Crystal	Symmetry	Case	Functional	Remark	Result
Zn2RhO4	Imma	-	r2SCAN	-	relative mass loss Δm/m0 for the first Zn removal step 43.9 %
Li3O	P2_1/m, No. 11	-	r2SCAN	-	theoretical density 1.32 g/cm^3; formation energy with respect to competing phases 12 meV atom⁻¹; cohesion energy 3.37 eV atom⁻¹; Fermi-level density of states 0.13 per eV per atom
GeTc2O6	C2/m, No. 12	-	HSE06	-	formation energy from the elements -1.53 eV atom⁻¹
CuCdO2	P2/c	-	r2SCAN+U	-	shear elastic modulus 48 GPa; E 129 GPa
Fr4HgSb2	R-3m, No. 166	-	r2SCAN+rVV10	-	V/N 55.4 Å3/atom
InMoO3	C2/m	-	r2SCAN	-	formation energy from the elements -1.82 eV atom⁻¹
Fe9(OH)27·5H2O	P1, No. 1	-	r2SCAN+U+rVV10	the magnetic order is undecided	magnetic moment per atom 0.06 μB/atom
In2AsN	I-42d	-	r2SCAN+rVV10	-	magnetic moment per atom 0.00 μB/atom
AgAuF5	C2, No. 5	-	HSE06	-	calculated minimum direct band gap 2.75 eV
Mn2TiTe4	C2/m, No. 12	-	PBEsol+DMFT at 600 K with a fixed double counting, paramagnetic	-	paramagnetic DMFT band gap 0.0 eV; maximum instantaneous local moment along a single axis (DMFT) 4.13 μ_B; largest screened local moment along one axis from paramagnetic DMFT 4.04 μ_B
Fr3NiFe2O6	P-3, No. 147	-	r2SCAN+U	-	calculated minimum direct band gap 2.04 eV
Ba3V4Ag3	R3m, No. 160	-	r2SCAN	-	magnetic moment per atom 0.43 μB/atom
alpha-lead(IV) oxide	Pbcn, No. 60	-	r2SCAN	-	magnetic moment per atom 0.00 μB/atom
Li6MnO4	P-42m	-	r2SCAN+U	-	largest atomic magnetic moment 4.00 μ_B; saturation magnetization 0.00 T; lowest energy among non-FM spin configurations, referenced to FM -4.6 meV per magnetic atom
PtZn2	P6_3/mmc, No. 194	NM calculation	r2SCAN	-	V/N 14.4 Å3/atom
LaMnAlO4	Pnma, No. 62	-	r2SCAN+U	the magnetic order is undecided	magnetic moment per atom 0.00 μB/atom
Ba2V3(PF6)F18	P1, No. 1	-	derived from DFT (r2SCAN)	-	starting DFT (r2SCAN) gap for G0W0 3.29 eV
As7Te7Cl6F	R3	-	HSE06	-	calculated VBM–CBM gap 1.80 eV
AgGeF3	C2/m	-	r2SCAN	-	V/N 16.8 Å3/atom
LiBe4In4Al5Si6N20	Pc, No. 7	-	r2SCAN	-	magnetic moment per atom 0.00 μB/atom
SnTaO4	C2, No. 5	-	r2SCAN+rVV10	-	formation energy from the elements -2.51 eV atom⁻¹
Sn3O5	Pmn2_1, No. 31	-	r2SCAN+rVV10	-	formation energy from the elements -1.80 eV atom⁻¹
CoPt4Be3	P4/mmm	-	r2SCAN	-	largest atomic magnetic moment 2.26 μ_B; saturation magnetization 0.31 T; abs(P(EF)) 28 %; lowest energy among non-FM spin configurations, referenced to FM 13 meV per magnetic atom
Y2Ni2S5	P4/mmm	-	r2SCAN+rVV10	the magnetic order is undecided	largest atomic magnetic moment 0.46 μ_B; saturation magnetization 0.07 T; abs(P(EF)) 64 %; lowest energy among non-FM spin configurations, referenced to FM 0.0 meV per magnetic atom